First-principles data

Znᵢ in germanium (Ge) (in the energetically most favorable arrangement on its migration route) was studied in DFT-HSE06 (remark: the same calculation in r2SCAN missed its lab check), where its isotropic elastic dipole in charge state +2 with the Fermi level at the VBM (positive for lattice expansion) equals 7.6 eV.
pseudomorphic Au on Nb(110) was studied in DFT-PBEsol (remark: the same calculation in r2SCAN+rVV10 missed its lab check on wetting), where its differential formation energy per atom of monolayer 1, unstrained bulk metal reference (wetting if negative) equals -0.75 eV, its per-atom energy of added monolayer 2 with the unstrained bulk metal as zero equals -0.09 eV, its per-atom energy of added monolayer 3 with the unstrained bulk metal as zero equals 0.06 eV, its γ(1 ML/substrate) − γ(bare substrate), with μ_metal = E_bulk equals -1.59 J/m^2, its Eb per atom at 1 ML vs. free atoms (positive = bound) equals 4.49 eV and its energy per atom to bury the first monolayer beneath the top substrate layer equals 0.89 eV.
adsorbed CHCHCHCC on Al-terminated Al₃Ta(110) was studied in rev-vdW-DF2 (remark: this method missed its lab check), where its ΔE_form (ref. CH₄(g) and H₂(g)) equals 6.42 eV.
Within r2SCAN on r2SCAN+rVV10 geometries, a C atom (bonded to 2 H, C and Al, and to Cu of the surface) of intact adsorbed AlEt3 on adsorbate-free Cu(111) (surface coverage 1.14 nm⁻²) is found to have a Bader effective charge of carbon in the ground state of -0.54 e, a QTAIM charge of C in the presence of the core hole, including the hole's charge of -1.25 e and a change in adsorbate Bader electron population from the ground state to the core-hole state (overestimates electron transfer) of 0.63.